First-principles data

When NiHf₃O₈ (No. 1) is calculated with DFT-r2SCAN, the theoretical band gap is 1.15 eV.

When LuMgAlSe₄ (No. 74) is calculated with r2SCANh, the theoretical band gap is 1.63 eV.